[r²SCAN+rVV10] hydroxylated α-cristobalite SiO2(101) with 4.9 single silanols per nm², reaction O-H* + InMe3 → O-InMe2* + CH4 (first ligand exchange), 1.63 nm² surface cell: R(H-C) in the transition-state geometry, new bond = 1.54 Å, R(In-O) in the transition-state geometry, new bond = 2.36 Å, TS bond length of the O–H bond that is cleaved = 1.12 Å, TS bond length of the In–C bond that is cleaved = 2.40 Å, lower bound on the imaginary frequency of the transition state = 743 cm-1